HSE06@PBE run on ordered Ge0.5Si0.5O2 (Cmmm), +2% strain along [100], no Poisson relaxation finished: calculated lowest direct band-gap energy E_dir = 4.427 eV
PBE run on InGaAlN3 (Cm) finished: hole conductivity effective mass (directional harmonic mean) = 0.473 m0